Simulation summary

Crystal & Space group & System & Theory & Remark & Result \\
\hline
double perovskite Ba$_{2}$MnMoO$_{6}$ & - & - & r2SCAN+U & - & bulk modulus 133 GPa \\
Ca$_{2}$ZnAsN & P2$_{1}$/m & Na substituting for Ca (NaCa) & a hydrogen-like model (on r2SCAN's band mass) & a hydrogen-like estimate & defect acceptor level above the valence band edge 0.01 eV; deepest defect energy level (above the VBM or below the CBM, whichever is closer) 0.01 eV \\
SrEr$_{2}$Se$_{4}$ & Pnma & - & r2SCAN+rVV10 & 4f moments left out & net magnetic moment μ 0.00 μ_B/atom \\
La$_{2}$Au$_{12}$Ga$_{7}$ & P$\bar{3}$ & - & r²SCAN & - & bulk modulus 105 GPa \\